DFT results

With DFT (r2SCAN), we obtain for the (20-21) surface of SrNi6Ge4 (space group P-6m2) a ΔE_O* (r2SCAN) of -0.60 eV, a ΔE_N* (r2SCAN) of -0.18 eV and an E_ads(N) − E_ads(O) (r2SCAN) of 0.419 eV.

Calculations on Rh5B2 (space group C2/c, No. 15) with DFT (r2SCAN) (remark: +0.24 eV and −0.68 eV on other faces) yield a ΔE_O* (r2SCAN) of -0.68 eV.

Calculations on the (001) surface of Ti2SiAs3 (space group P-4m2) with DFT (r2SCAN) yield a ΔE_O* (r2SCAN) of 0.263 eV.

With DFT (r2SCAN), we obtain for the (113) surface of Ti2GaSi3 (space group Amm2, No. 38) a ΔE_O* (r2SCAN) of -1.81 eV.

With DFT (r2SCAN), we obtain for the (001) surface of Th2Fe3B6 (space group Cmmm) (slab: large) a ΔE_O* (r2SCAN) of -2.789 eV.

With DFT (r2SCAN), we obtain for the (100) surface of CuTl2As (space group Cmcm, No. 63) (slab: large) a ΔE_O* (r2SCAN) of 0.907 eV, a ΔE_OOH* (r2SCAN) of 4.02 eV and a ΔE(O*) − ΔE(OOH*) computed with r2SCAN of -3.11 eV.

Calculations on BaIn6 (space group I4/mmm, No. 139) (slab: large) with DFT (r2SCAN) (remark: −0.69 eV and −0.79 eV on other faces) yield a ΔE_O* (r2SCAN) of 0.19 eV.

With DFT (r2SCAN), we obtain for the (201) surface of Fe3B2 (space group P4/mbm) a ΔE_O* (r2SCAN) of -1.13 eV, a ΔE_N* (r2SCAN) of -1.03 eV and an E_ads(N) − E_ads(O) (r2SCAN) of 0.102 eV.

Calculations on the (010) surface of TiGeSi (space group Cmcm, No. 63) (slab: large) with DFT (r2SCAN) yield a ΔE_O* (r2SCAN) of 0.07 eV.

With DFT (r2SCAN), we obtain for the (001) surface of Ti2S3 (titanium(III) sulfide) (space group C2/m, No. 12) (slab: large) a ΔE_O* (r2SCAN) of -1.66 eV.

Calculations on the (100) surface of pyrite-type copper diselenide with DFT (r2SCAN) yield a ΔE_O* (r2SCAN) of 1.76 eV, a ΔE_OOH* (r2SCAN) of 4.47 eV and a ΔE(O*) − ΔE(OOH*) computed with r2SCAN of -2.71 eV.

With DFT (r2SCAN), we obtain for the (100) surface of PdSe2 (palladium diselenide) (space group Pa-3, No. 205) a ΔE_O* (r2SCAN) of 2.062 eV, a ΔE_OOH* (r2SCAN) of 4.40 eV and a ΔE(O*) − ΔE(OOH*) computed with r2SCAN of -2.34 eV.